Computed values

PBE+U predicts that Ag2FeV3O10 (space group Pm) has a net magnetic moment μ of 0.31 μ_B/atom.
rVV10 predicts that WCo7 (space group Fm-3m) has a net magnetic moment μ of 1.01 μ_B/atom.